With DFT (PBEsol), we obtain for Ga2AlN3 (space group P3m1) (+2% biaxial strain in the (11-20) plane, other dimensions held) (remark: doubtful) an energy relative to the unstrained cell of 12.11 meV/atom.